DFT results

Formula; Space group; Case; Theory; Result
hexagonal close-packed Re; -; +1.6% [1-100] uniaxial strain, lateral dimensions fixed; GGA-PBE; "mean distance to the closest neighbouring atom 2.760 Å; shortest bond length from Re to its first coordination sphere 2.760 Å; first-shell Re bond distance (max.) 2.806 Å"
Hf3Si3N8; R3, rhombohedral; shear strain of +1.12% between the [0001] and [1-100] directions; GGA-PBEsol; "mean distance to the closest neighbouring atom 1.803 Å; shortest bond length from Hf to its first coordination sphere 1.964 Å; first-shell Hf bond distance (max.) 2.201 Å"
1T-TaSe2; P-3m1, trigonal; -3% (0001) biaxial strain, out-of-plane dimension fixed; PBE+D3(BJ); "mean distance to the closest neighbouring atom 2.577 Å; shortest bond length from Ta to its first coordination sphere 2.577 Å; first-shell Ta bond distance (max.) 2.577 Å"
ordered Ge0.5Si0.5O2; Pnc2, orthorhombic; keeping the SnSiO4 lattice; r²SCAN; "mean distance to the closest neighbouring atom 1.856 Å; average of the 6 shortest interatomic distances from the Ge site 1.972 Å"
LaNbO4; P-4m2, tetragonal; keeping the YNbO4 lattice; r²SCAN; "mean distance to the closest neighbouring atom 2.136 Å; average of the 4 shortest interatomic distances from the La site 2.272 Å"
TaTiN2; Imm2; +3% biaxial strain in the (010) plane, other dimensions held; GGA-PBE; "mean distance to the closest neighbouring atom 2.232 Å; shortest bond length from Ta to its first coordination sphere 2.231 Å; first-shell Ta bond distance (max.) 2.232 Å"
SnGeSi4N8; Pm, monoclinic; +2.4% [100] uniaxial strain, lateral dimensions fixed; GGA-PBE; "mean distance to the closest neighbouring atom 1.783 Å; shortest bond length from Sn to its first coordination sphere 1.960 Å; first-shell Sn bond distance (max.) 2.049 Å"
ordered RuGe0.25Si0.75; R3, rhombohedral; +3% (0001) biaxial strain, out-of-plane dimension fixed; r²SCAN; "mean distance to the closest neighbouring atom 2.417 Å; shortest bond length from Si to its first coordination sphere 2.416 Å; first-shell Si bond distance (max.) 3.050 Å"
YGaN2; R-3m, rhombohedral; keeping the YInN2 lattice; GGA-PBE; "mean distance to the closest neighbouring atom 2.379 Å; average of the 6 shortest interatomic distances from the Ga site 2.356 Å"
Fe2Co3Pt3; P-4m2, tetragonal; shear strain of +4.5% between the [001] and [100] directions; GGA-PBEsol; "mean distance to the closest neighbouring atom 2.517 Å; shortest bond length from Fe to its first coordination sphere 2.489 Å; first-shell Fe bond distance (max.) 2.736 Å"
Ru5Pt; Pmmn, orthorhombic; +1.5% (001) biaxial strain, out-of-plane dimension fixed; r²SCAN; "mean distance to the closest neighbouring atom 2.657 Å; shortest bond length from Ru to its first coordination sphere 2.614 Å; first-shell Ru bond distance (max.) 2.765 Å"
CoSi; Pm-3m, cubic; keeping the OsSi lattice; GGA-PBEsol; "mean distance to the closest neighbouring atom 2.541 Å; average of the 8 shortest interatomic distances from the Co site 2.541 Å"
TaW2; Fmmm, orthorhombic; +2.4% (001) biaxial strain, out-of-plane dimension fixed; GGA-PBE; "mean distance to the closest neighbouring atom 2.775 Å; shortest bond length from W to its first coordination sphere 2.744 Å; first-shell W bond distance (max.) 3.293 Å"
Ba2SrPbO; P4/mmm; +3.6% biaxial strain in the (001) plane, other dimensions held; GGA-PBE; "mean distance to the closest neighbouring atom 2.975 Å; shortest bond length from Pb to its first coordination sphere 3.887 Å; first-shell Pb bond distance (max.) 4.033 Å"
SrHfSb2Se2; P4mm, tetragonal; keeping the SrHfSb2Te2 lattice; GGA-PBEsol; "mean distance to the closest neighbouring atom 2.904 Å; mean radius of the first coordination shell around the selenium site 3.380 Å"
ordered SnSe0.5S1.5; -; sheet, biaxially strained in plane by +0.75%; GGA-PBE; "mean distance to the closest neighbouring atom 2.633 Å; geometric thickness (center to center of the outermost atoms) 3.267 Å; shortest bond length from S to its first coordination sphere 2.615 Å; first-shell S bond distance (max.) 2.621 Å"
FeNiB2; Pmc21; -2.25% uniaxial strain along [100], other dimensions held; GGA-PBE; "mean distance to the closest neighbouring atom 1.946 Å; shortest bond length from Ni to its first coordination sphere 2.093 Å; first-shell Ni bond distance (max.) 2.147 Å"
RuZr2N3; P-3m1, trigonal; keeping the TiZr2N3 lattice; GGA-PBE; "mean distance to the closest neighbouring atom 2.217 Å; average of the 6 shortest interatomic distances from the Ru site 2.151 Å"
TiMoN2; P-6m2, hexagonal; keeping the HfMoN2 lattice; GGA-PBEsol; "mean distance to the closest neighbouring atom 2.084 Å; average of the 5 shortest interatomic distances from the Ti site 2.127 Å"
LiCd; P4/mmm, tetragonal; keeping the LiZn lattice; GGA-PBEsol; "mean distance to the closest neighbouring atom 2.625 Å; average of the 8 shortest interatomic distances from the Cd site 2.625 Å"
Ga3PAs2; P3m1, trigonal; shear strain of +0.75% between the [0001] and [1-100] directions; GGA-PBE; "mean distance to the closest neighbouring atom 2.432 Å; shortest bond length from Ga to its first coordination sphere 2.387 Å; first-shell Ga bond distance (max.) 2.487 Å"
tetragonal PbTiO3; -; -2.25% [001] uniaxial strain, lateral dimensions fixed; GGA-PBE; "mean distance to the closest neighbouring atom 1.993 Å; shortest bond length from Ti to its first coordination sphere 1.752 Å; first-shell Ti bond distance (max.) 1.752 Å"
NiBrCl; Cc, monoclinic; keeping the PdBrCl lattice; rev-vdW-DF2; "mean distance to the closest neighbouring atom 2.240 Å; average of the 4 shortest interatomic distances from the Ni site 2.260 Å"
ordered HfSe0.75S1.25; -; sheet, biaxially strained in plane by +2.4%; GGA-PBEsol; "mean distance to the closest neighbouring atom 2.578 Å; geometric thickness (center to center of the outermost atoms) 3.171 Å; shortest bond length from Se to its first coordination sphere 2.669 Å; first-shell Se bond distance (max.) 2.685 Å"
TiWO5; Amm2; -3.6% biaxial strain in the (001) plane, other dimensions held; GGA-PBEsol; "mean distance to the closest neighbouring atom 1.838 Å; shortest bond length from O to its first coordination sphere 1.810 Å; first-shell O bond distance (max.) 2.018 Å"
TaNbRu2; P4/mmm; -3.6% biaxial strain in the (001) plane, other dimensions held; GGA-PBE; "mean distance to the closest neighbouring atom 2.672 Å; shortest bond length from Nb to its first coordination sphere 2.766 Å; first-shell Nb bond distance (max.) 2.954 Å"
ordered In0.625Ga0.375; Pmmm, orthorhombic; shear strain of +6.75% between the [001] and [010] directions; GGA-PBEsol; "mean distance to the closest neighbouring atom 3.036 Å; shortest bond length from Ga to its first coordination sphere 3.006 Å; first-shell Ga bond distance (max.) 3.460 Å"
RhPtAl2; P4/mmm; -2.25% biaxial strain in the (001) plane, other dimensions held; GGA-PBEsol; "mean distance to the closest neighbouring atom 2.564 Å; shortest bond length from Pt to its first coordination sphere 2.597 Å; first-shell Pt bond distance (max.) 3.020 Å"
Pt2Ni2SiGe3; Pm, monoclinic; shear strain of +1.12% between the [001] and [010] directions; GGA-PBEsol; "mean distance to the closest neighbouring atom 2.376 Å; shortest bond length from Ni to its first coordination sphere 2.336 Å; first-shell Ni bond distance (max.) 3.029 Å"
Li2VNbO6; R-3; on the lattice of Li2TaNbO6; GGA-PBE; "mean distance to the closest neighbouring atom 1.967 Å; average of the 6 shortest interatomic distances from the V site 1.914 Å"
RuNiAl2; P4/mmm, tetragonal; +1.6% [001] uniaxial strain, lateral dimensions fixed; GGA-PBE; "mean distance to the closest neighbouring atom 2.572 Å; shortest bond length from Ru to its first coordination sphere 2.571 Å; first-shell Ru bond distance (max.) 3.003 Å"
BiCl3; -; sheet, biaxially strained in plane by -1.2%; GGA-PBEsol; "mean distance to the closest neighbouring atom 2.717 Å; geometric thickness (center to center of the outermost atoms) 3.122 Å; shortest bond length from Cl to its first coordination sphere 2.717 Å; first-shell Cl bond distance (max.) 2.717 Å"